| Formula | Case | Functional | Remark | Result |
|---|---|---|---|---|
| clean (110) surface of tungsten | reaction Hf(NMe2)4 → Hf(NMe2)3* + NMe2* (Hf(NMe2)4 = tetrakis(dimethylamido)hafnium) at a full inhibitor layer of 1,3-dimethylimidazol-2-ylidene (bound by IMe → C5H7N2* + ½ H2; 3.4 per nm²), lateral cell area 1.48 nm², under 10 Pa of gas | transition-state theory on r2SCAN+rVV10 | not checked against measurements; with estimated vibrations | base-10 logarithm of the Arrhenius A factor for reaction from the adsorbed precursor state in s⁻¹ at 250 °C 8.2; log10 k_fwd (k_fwd in s⁻¹, adsorbed reactant) at 250 °C -17.3 |
| bare Si(100), with buckled dimers (p(2×2)) versus amorphous Si3N4 with 4.3 NH2 and 4.3 NH per nm² | initial uptake of SiCl4 with no inhibitor, precursor pressure of 10 Pa | transition-state theory on rev-vdW-DF2//r2SCAN+rVV10 (no better than guessing on published processes) | this method missed its lab check on sticking probabilities; first steps on ideal surfaces, not a film's selectivity; one patch of a glass that a learned potential made; the slab has a lower form; this approach missed its lab check on selectivity; uptake on bare Si may be too low | log10 R_uptake(bare Si) − log10 R_uptake(Si3N4) at 400 °C -0.9; log10 R_uptake(bare Si) − log10 R_uptake(Si3N4) at 500 °C -0.9 |